[r2SCAN] YTiNbO6 (P21/c): V/N = 11.7 Å³ per atom
[r2SCAN] Zr2O (Pbcn), (1 2 1) slab: workfunction = 3.60 eV
[r2SCAN] ZrPd6Au (P4/mmm): V/N = 15.8 Å³ per atom
[r2SCAN] Sr2P2Se6 (P21/c), (0 1 1) slab: E_surf = 0.25 J/m^2
[r2SCAN] CdZnTe2 (C2/m): shear modulus = 18 GPa, Young modulus = 46 GPa
[r2SCAN] PdPt6Cu (Fm-3m): shear modulus = 76 GPa, Young modulus = 208 GPa
[r2SCAN] ScTe (P63/mmc): crystal density = 5.64 g/cm3, E_hull (compound itself excluded from the hull) = 17 meV atom⁻¹, atomization energy per atom = 4.46 eV/atom, density of states at the Fermi energy = 0.61 per eV per atom; vs lab value: ScTe (hexagonal, P63/mmc): density 5.65 g/cm³ (298 K)
[r2SCAN] MgSnAsP (Cc): shear modulus = 27 GPa, Young modulus = 71 GPa
[r2SCAN] FeCo4Ni8 (C2/m), (3 1 1) slab: energy of fluorine adsorption with the regularized-restored SCAN (r²SCAN) functional = -0.902 eV
[r2SCAN] Ti5Ge4 (P21/c), (1 0 0) slab: workfunction = 4.97 eV
[HSE06] Ho3CuSnS7 (P63): crystal density = 5.94 g/cm3, E_hull (compound itself excluded from the hull) = 24 meV atom⁻¹; vs lab value: density 6.01 g/cm³ (hexagonal, calculated from X-ray cell)
[r2SCAN] ordered YMg0.75Zn0.25 (P4/mmm): elongation of the Wulff polyhedron = 1, degree of flatness of the equilibrium particle shape = 1.055, percentage of total facet area from the dominant form in the equilibrium morphology = 45 %, weighted surface energy of the Wulff shape = 1.03 J/m^2, formation energy E_f of 5 nm NPs = 0.039 eV/atom, sphericity Ψ of the equilibrium particle shape = 0.95
[r2SCAN+rVV10] Rb2Sn2Te3 (P21/c): V/N = 39.4 Å³ per atom
[r2SCAN] Y2ZrN3 (C2/m): bulk elastic modulus = 200 GPa
[r2SCAN+rVV10] CrUSe4 (P2/m): ΔEf = -1.08 eV/atom
[r2SCAN] LaNbO3(TeO3) (P-1), (001) surface: E_surf = 0.68 J/m^2